* Zr$_4$Ti$_2$BSb$_2$ (#38): r2SCAN mean distance from Zr to its 2 nearest neighbours 2.792 Å